Relaxed structures from a DFT study of the ligand transfer F* + HCl → Cl* + HF, which hands Cl to a top Y atom (originally bonded to 3 O and 3 F) on fluorinated bixbyite Y2O3(111), with 3.1 F per nm²

They can include metastable forms and reference structures, such as a clean host or a free molecule. Learned potentials proposed many of the starting structures, and made any amorphous part.

A slab (ClF12HO66Y48), relaxed in r2SCAN+rVV10 with the first 43 atoms held:
128
Lattice="14.9658 0 0 -7.4829 12.9608 0 0 0 25" pbc="T T F"
F 4.047 0.017 6.001
F 12.923 3.493 6
F 5.474 9.456 6.006
F 0.049 6.609 6.212
F -1.782 9.61 6.212
F 1.732 9.696 6.212
O 3.622 6.319 6.573
O -3.82 6.661 6.574
O 0.197 12.935 6.573
O 10.936 0.109 6.799
O 9.258 3.16 6.781
O 2.113 3.43 6.799
O 5.593 3.358 6.781
O 7.597 6.435 6.781
O 9.4 9.412 6.8
Y -1.973 5.538 7.064
Y 3.67 8.479 7.064
Y -1.698 11.896 7.064
Y 3.773 2.04 7.223
Y 7.346 2.067 7.154
Y 11.31 2.242 7.223
Y 9.499 5.325 7.154
Y 5.602 5.561 7.154
Y 7.366 8.671 7.223
Y 0 8.637 7.348
Y 1.765 5.469 7.401
Y -3.626 8.694 7.401
Y 1.86 11.75 7.402
Y 0.272 2.369 7.498
Y -5.563 11.536 7.499
Y 5.291 12.004 7.497
O 1.866 0.789 7.745
O 13.347 1.215 7.743
O 7.237 10.947 7.746
O 5.519 0.789 8.097
O 11.52 4.381 8.097
O -0.263 4.499 8.07
O 5.409 7.783 8.095
O 3.713 10.479 8.072
O -3.451 10.934 8.072
O -1.658 7.551 8.281
O 1.77 7.746 8.28
O -0.112 10.617 8.281
O 7.585 2.314 9.3
O 5.703 5.234 9.3
O 9.169 5.41 9.302
O 11.035 1.945 9.459
O 3.654 2.427 9.459
O 7.762 8.584 9.465
O 2.043 5.15 9.614
O -4.041 8.615 9.62
O 1.996 12.144 9.619
O 0.248 2.141 9.714
O -5.753 11.673 9.718
O 5.501 12.101 9.718
Y 2.119 0.935 10.089
Y 13.094 1.365 10.089
Y 7.236 10.658 10.103
Y 5.637 1.337 10.184
Y 10.989 4.207 10.187
Y 5.829 7.412 10.188
Y 0.006 4.321 10.294
Y 7.486 4.317 10.344
Y -3.75 10.79 10.303
Y 3.732 10.8 10.298
Y 9.145 1.22 10.461
Y 3.975 4.426 10.459
Y 1.878 7.281 10.508
Y 9.334 7.306 10.47
Y -2.106 7.692 10.51
Y 0.227 10.935 10.517
O -0.228 6.483 10.875
O 1.976 9.509 10.883
O -1.761 9.92 10.895
O 4.033 0.013 10.982
O 12.938 3.481 10.99
O 5.482 9.465 10.992
O 7.205 0.055 11.176
O 11.313 6.209 11.173
O 3.936 6.687 11.173
O 5.792 3.225 11.375
O 9.276 3.396 11.376
O 7.389 6.328 11.374
O 13.182 0.878 12.318
O 1.65 1.104 12.315
O 7.627 10.981 12.349
O 0.274 4.127 12.51
O 3.444 4.259 12.55
O -4.071 10.676 12.531
O 3.759 11.126 12.516
O 9.552 0.846 12.553
O 9.464 7.842 12.573
O 1.635 7.445 12.834
O -1.822 7.808 12.817
O 0.204 10.634 12.847
Y -0.222 6.249 13.111
Y 2.176 9.628 13.116
Y -1.979 10.017 13.134
Y 14.956 0.011 13.231
Y -1.759 3.161 13.196
Y 5.62 9.852 13.2
Y -3.853 12.915 13.18
Y 3.649 6.409 13.401
Y -3.736 6.589 13.397
Y 0.105 12.901 13.404
Y 11.305 0.146 13.549
Y 1.96 3.091 13.544
Y 9.363 3.059 13.526
Y 5.46 3.315 13.526
Y 7.63 6.553 13.522
Y 9.177 9.69 13.587
O -2.075 5.199 13.817
O 4.014 8.55 13.816
O -1.938 12.159 13.813
O 7.36 2.184 13.889
O 9.401 5.269 13.888
O 5.7 5.481 13.89
O 7.265 8.649 14.016
O 3.806 1.971 14.058
O 11.36 2.306 14.055
F -0.058 2.028 14.394
F 5.757 11.902 14.393
F -3.822 8.712 14.499
F -5.689 12.109 14.452
F 1.922 5.195 14.564
F 2.017 12.028 14.571
H -5.752 11.34 16.043
Cl 9.055 10.19 16.632

A slab (ClF12HO66Y48), relaxed in r2SCAN+rVV10 with the first 43 atoms held:
128
Lattice="14.9658 0 0 -7.4829 12.9608 0 0 0 25" pbc="T T F"
F 4.047 0.017 6.001
F 12.923 3.493 6
F 5.474 9.456 6.006
F 0.049 6.609 6.212
F -1.782 9.61 6.212
F 1.732 9.696 6.212
O 3.622 6.319 6.573
O -3.82 6.661 6.574
O 0.197 12.935 6.573
O 10.936 0.109 6.799
O 9.258 3.16 6.781
O 2.113 3.43 6.799
O 5.593 3.358 6.781
O 7.597 6.435 6.781
O 9.4 9.412 6.8
Y -1.973 5.538 7.064
Y 3.67 8.479 7.064
Y -1.698 11.896 7.064
Y 3.773 2.04 7.223
Y 7.346 2.067 7.154
Y 11.31 2.242 7.223
Y 9.499 5.325 7.154
Y 5.602 5.561 7.154
Y 7.366 8.671 7.223
Y 0 8.637 7.348
Y 1.765 5.469 7.401
Y -3.626 8.694 7.401
Y 1.86 11.75 7.402
Y 0.272 2.369 7.498
Y -5.563 11.536 7.499
Y 5.291 12.004 7.497
O 1.866 0.789 7.745
O 13.347 1.215 7.743
O 7.237 10.947 7.746
O 5.519 0.789 8.097
O 11.52 4.381 8.097
O -0.263 4.499 8.07
O 5.409 7.783 8.095
O 3.713 10.479 8.072
O -3.451 10.934 8.072
O -1.658 7.551 8.281
O 1.77 7.746 8.28
O -0.112 10.617 8.281
O 7.587 2.318 9.296
O 5.711 5.238 9.3
O 9.176 5.44 9.312
O 11.039 1.95 9.46
O 3.657 2.429 9.459
O 7.76 8.582 9.477
O 2.052 5.147 9.61
O -4.045 8.614 9.63
O 1.995 12.147 9.612
O 0.248 2.139 9.71
O -5.756 11.671 9.724
O 5.501 12.097 9.72
Y 2.121 0.936 10.093
Y 13.098 1.364 10.096
Y 7.243 10.657 10.111
Y 5.638 1.335 10.186
Y 10.993 4.218 10.191
Y 5.831 7.404 10.182
Y 0.014 4.316 10.292
Y 7.494 4.316 10.335
Y -3.742 10.791 10.306
Y 3.715 10.806 10.277
Y 9.148 1.223 10.455
Y 3.981 4.423 10.46
Y 1.883 7.276 10.503
Y 9.335 7.326 10.519
Y -2.095 7.691 10.511
Y 0.221 10.935 10.516
O -0.214 6.474 10.862
O 1.972 9.508 10.876
O -1.756 9.915 10.888
O 4.034 0.012 10.978
O 12.939 3.486 10.991
O 5.466 9.464 10.979
O 7.212 0.057 11.17
O 11.296 6.23 11.2
O 3.945 6.685 11.171
O 5.801 3.228 11.37
O 9.279 3.397 11.367
O 7.391 6.323 11.396
O 13.197 0.87 12.322
O 1.643 1.112 12.306
O 7.592 10.927 12.391
O 9.563 0.85 12.544
O 0.282 4.12 12.505
O -4.052 10.671 12.525
O 3.747 11.132 12.501
O 3.452 4.264 12.551
O 9.395 7.855 12.671
O 1.648 7.442 12.825
O -1.779 7.788 12.783
O 0.211 10.633 12.839
Y -0.203 6.238 13.108
Y 2.158 9.617 13.109
Y 5.543 9.925 13.136
Y -1.971 10.005 13.145
Y -1.745 3.156 13.198
Y -3.844 12.917 13.191
Y -7.467 12.954 13.263
Y 3.66 6.408 13.397
Y -3.701 6.603 13.416
Y 0.11 12.897 13.402
Y 9.375 3.035 13.517
Y 1.966 3.086 13.545
Y 5.468 3.308 13.524
Y 7.679 6.472 13.529
Y 11.313 0.159 13.554
Y 9.283 9.765 13.701
O -2.066 5.198 13.816
O 4.018 8.561 13.792
O -1.922 12.157 13.794
O 7.368 2.18 13.88
O 9.425 5.237 13.87
O 5.722 5.473 13.895
O 3.815 1.976 14.045
O 11.372 2.302 14.054
O 7.124 8.603 14.163
F -5.653 12.1 14.344
F -0.049 2.028 14.389
F -3.63 8.755 14.403
F 5.721 11.904 14.381
F 1.92 5.207 14.546
F 2.023 12.031 14.558
H 7.232 8.754 15.123
Cl 8.901 9.526 16.299

A slab (ClF12HO66Y48), relaxed in r2SCAN+rVV10 with the first 43 atoms held:
128
Lattice="14.9658 0 0 -7.4829 12.9608 0 0 0 25" pbc="T T F"
F 4.047 0.017 6.001
F 12.923 3.493 6
F 5.474 9.456 6.006
F 0.049 6.609 6.212
F -1.782 9.61 6.212
F 1.732 9.696 6.212
O 3.622 6.319 6.573
O -3.82 6.661 6.574
O 0.197 12.935 6.573
O 10.936 0.109 6.799
O 9.258 3.16 6.781
O 2.113 3.43 6.799
O 5.593 3.358 6.781
O 7.597 6.435 6.781
O 9.4 9.412 6.8
Y -1.973 5.538 7.064
Y 3.67 8.479 7.064
Y -1.698 11.896 7.064
Y 3.773 2.04 7.223
Y 7.346 2.067 7.154
Y 11.31 2.242 7.223
Y 9.499 5.325 7.154
Y 5.602 5.561 7.154
Y 7.366 8.671 7.223
Y 0 8.637 7.348
Y 1.765 5.469 7.401
Y -3.626 8.694 7.401
Y 1.86 11.75 7.402
Y 0.272 2.369 7.498
Y -5.563 11.536 7.499
Y 5.291 12.004 7.497
O 1.866 0.789 7.745
O 13.347 1.215 7.743
O 7.237 10.947 7.746
O 5.519 0.789 8.097
O 11.52 4.381 8.097
O -0.263 4.499 8.07
O 5.409 7.783 8.095
O 3.713 10.479 8.072
O -3.451 10.934 8.072
O -1.658 7.551 8.281
O 1.77 7.746 8.28
O -0.112 10.617 8.281
O 7.581 2.318 9.299
O 5.699 5.232 9.3
O 9.166 5.405 9.3
O 11.041 1.943 9.463
O 3.65 2.424 9.461
O 7.759 8.586 9.463
O 2.038 5.151 9.616
O -4.039 8.616 9.616
O 2 12.147 9.617
O 0.249 2.141 9.718
O -5.75 11.669 9.719
O 5.499 12.1 9.717
Y 2.116 0.931 10.098
Y 13.1 1.359 10.101
Y 7.234 10.662 10.101
Y 5.633 1.337 10.187
Y 10.991 4.206 10.188
Y 5.825 7.408 10.185
Y 0.003 4.322 10.297
Y 7.483 4.319 10.348
Y -3.738 10.792 10.296
Y 3.734 10.799 10.296
Y 9.144 1.225 10.454
Y 3.971 4.425 10.459
Y 1.874 7.281 10.51
Y 9.331 7.305 10.459
Y -2.113 7.693 10.51
Y 0.236 10.939 10.511
O -0.237 6.488 10.88
O 1.981 9.509 10.883
O -1.743 9.917 10.882
O 4.028 0.013 10.991
O 12.938 3.473 10.995
O 5.481 9.459 10.987
O 7.206 0.057 11.171
O 11.31 6.209 11.173
O 3.93 6.687 11.171
O 5.789 3.225 11.375
O 9.276 3.398 11.374
O 7.382 6.332 11.376
O 13.198 0.861 12.345
O 1.643 1.091 12.333
O 7.595 10.995 12.343
O 9.55 0.85 12.546
O 0.277 4.141 12.511
O -4.034 10.65 12.509
O 3.769 11.125 12.515
O 3.443 4.259 12.55
O 9.449 7.847 12.552
O 1.628 7.449 12.838
O -1.846 7.821 12.836
O 0.216 10.644 12.837
Y -0.235 6.254 13.114
Y 2.18 9.629 13.115
Y -1.951 10.03 13.116
Y -1.759 3.162 13.203
Y 5.62 9.84 13.186
Y -3.859 12.9 13.198
Y 0.016 0.009 13.289
Y 3.645 6.404 13.401
Y -3.755 6.598 13.401
Y 0.107 12.91 13.401
Y 11.296 0.154 13.537
Y 9.36 3.068 13.525
Y 5.458 3.318 13.525
Y 7.629 6.574 13.528
Y 9.183 9.719 13.548
Y 1.959 3.094 13.552
O -2.089 5.204 13.809
O 4.018 8.545 13.81
O -1.93 12.162 13.81
O 7.361 2.189 13.885
O 9.386 5.278 13.886
O 5.7 5.49 13.886
O 3.807 1.968 14.05
O 11.355 2.308 14.051
O 7.286 8.683 14.058
F -0.054 2.065 14.381
F 5.712 11.862 14.449
F -5.664 11.975 14.377
F 1.932 5.194 14.571
F -3.938 8.697 14.562
F 2.017 12.028 14.563
H 6.372 12.149 16.098
Cl 7.22 12.723 16.892

A slab (ClF11O66Y48), relaxed in r2SCAN+rVV10 with the first 43 atoms held:
126
Lattice="14.9658 0 0 -7.4829 12.9608 0 0 0 25" pbc="T T F"
F 4.047 0.017 6.001
F 12.923 3.493 6
F 5.474 9.456 6.006
F 0.049 6.609 6.212
F -1.782 9.61 6.212
F 1.732 9.696 6.212
O 3.622 6.319 6.573
O -3.82 6.661 6.574
O 0.197 12.935 6.573
O 10.936 0.109 6.799
O 9.258 3.16 6.781
O 2.113 3.43 6.799
O 5.593 3.358 6.781
O 7.597 6.435 6.781
O 9.4 9.412 6.8
Y -1.973 5.538 7.064
Y 3.67 8.479 7.064
Y -1.698 11.896 7.064
Y 3.773 2.04 7.223
Y 7.346 2.067 7.154
Y 11.31 2.242 7.223
Y 9.499 5.325 7.154
Y 5.602 5.561 7.154
Y 7.366 8.671 7.223
Y 0 8.637 7.348
Y 1.765 5.469 7.401
Y -3.626 8.694 7.401
Y 1.86 11.75 7.402
Y 0.272 2.369 7.498
Y -5.563 11.536 7.499
Y 5.291 12.004 7.497
O 1.866 0.789 7.745
O 13.347 1.215 7.743
O 7.237 10.947 7.746
O 5.519 0.789 8.097
O 11.52 4.381 8.097
O -0.263 4.499 8.07
O 5.409 7.783 8.095
O 3.713 10.479 8.072
O -3.451 10.934 8.072
O -1.658 7.551 8.281
O 1.77 7.746 8.28
O -0.112 10.617 8.281
O 7.593 2.308 9.305
O 5.707 5.231 9.299
O 9.167 5.397 9.304
O 11.035 1.941 9.469
O 3.65 2.426 9.456
O 7.759 8.581 9.461
O 2.039 5.152 9.613
O -4.042 8.614 9.616
O 1.999 12.148 9.623
O 0.253 2.145 9.714
O -5.75 11.67 9.716
O 5.498 12.103 9.718
Y 2.119 0.933 10.091
Y 13.103 1.366 10.085
Y 7.233 10.657 10.096
Y 5.63 1.34 10.182
Y 10.988 4.201 10.19
Y 5.825 7.41 10.188
Y 0.009 4.327 10.294
Y -3.74 10.792 10.296
Y 3.732 10.798 10.303
Y 7.485 4.311 10.352
Y 9.145 1.213 10.487
Y 3.973 4.427 10.453
Y 1.875 7.284 10.509
Y 9.329 7.301 10.459
Y -2.116 7.693 10.508
Y 0.239 10.939 10.517
O -0.237 6.492 10.879
O 1.979 9.506 10.883
O -1.746 9.917 10.882
O 4.029 0.013 10.989
O 12.945 3.484 10.984
O 5.481 9.464 10.994
O 7.196 0.065 11.17
O 11.308 6.206 11.173
O 3.93 6.683 11.166
O 5.786 3.226 11.37
O 9.279 3.377 11.392
O 7.383 6.327 11.376
O 13.213 0.884 12.316
O 1.653 1.1 12.321
O 7.617 10.982 12.323
O 0.28 4.147 12.514
O 3.444 4.256 12.543
O -4.042 10.651 12.511
O 3.756 11.138 12.523
O 9.544 0.79 12.605
O 9.448 7.841 12.551
O 1.628 7.441 12.842
O -1.851 7.825 12.834
O 0.215 10.663 12.829
Y -0.238 6.264 13.11
Y 2.182 9.614 13.129
Y -1.951 10.032 13.115
Y -1.741 3.179 13.188
Y 5.622 9.857 13.203
Y -3.881 12.901 13.193
Y -7.465 12.958 13.251
Y 3.647 6.402 13.399
Y -3.759 6.594 13.401
Y 0.037 12.937 13.393
Y 11.383 0.179 13.522
Y 1.963 3.094 13.549
Y 9.36 3.058 13.543
Y 5.446 3.325 13.521
Y 7.626 6.571 13.527
Y 9.18 9.711 13.547
O -2.085 5.21 13.811
O 4.029 8.536 13.787
O -1.961 12.159 13.813
O 7.342 2.199 13.873
O 9.384 5.27 13.889
O 5.698 5.49 13.885
O 11.374 2.33 14.021
O 3.803 1.964 14.052
O 7.284 8.678 14.053
F -0.049 2.034 14.39
F 5.777 11.906 14.386
F -5.695 11.989 14.398
F 1.959 5.179 14.581
F -3.95 8.687 14.566
Cl 2.047 11.838 15.199
